Calculated properties

| compound | symmetry | functional | remark | calculated electronic band gap [eV] | lab value |
|---|---|---|---|---|---|
| Rb2AgVS4 | Fddd | r2SCAN+D4 | - | 1.6 | - |
| orthorhombic Th₂S₃ | Pnma, No. 62 | r2SCAN, corrected for spin-orbit coupling | - | 0.0 | - |
| YbPO4 | I41/amd | revPBE | - | 0.0 | - |
| beta-Bi₂Mo₂O₉ | - | HSE06+D3 | D3 may have made this false | 3.8 | band gap = 3.1 eV |